Calculated properties

compound, case, functional, remark, closest approach of the molecule's O to any surface Al atom [angstrom], closest approach of the molecule's H to any surface O atom [angstrom], largest O-H bond stretch on adsorption [%], Bader net charge of the adsorbate [e]
OH-terminated amorphous Al2O3 (7.2 OH nm⁻²), "H2O adsorbed on a full inhibitor layer of (dimethylamino)trimethylsilane (bound by SiMe3(NMe2) + H* → SiC3H9* + C2H7N; 2.7 per nm²), in-plane cell area 1.11 nm²", r2SCAN+rVV10, one patch of a glass that a learned potential made; the slab has a lower form, 2.28, 1.71, 4, -0.04